DFT results

Task: estimate the PBEsol on r2SCAN geometries result for Bi diffusion via vacancies in TaB2 (P6/mmm, hexagonal) (Ta-site substitutional–vacancy pair, vacancy also on the Ta site) (remark: not checked against measurements; activation energies built on it missed their lab check).
Answer: E_m in the (001) plane 6.16 eV, upper limit on the migration energy for diffusion in all three dimensions 7.90 eV and highest transition-state energy among the impurity hops, referenced to the ground-state impurity–vacancy complex 2.35 eV